Computed values

Calculations on Ga4NAs2P (P3m1) with PET-MAD-S 1.6 (machine-learned potential) yield a mean atomic volume of 19 Å³ per atom.
Calculations on Cd2ZnO3 (Cc) (at 2.5 GPa) with HSE06 hybrid DFT yield a mean atomic volume of 14 Å³ per atom.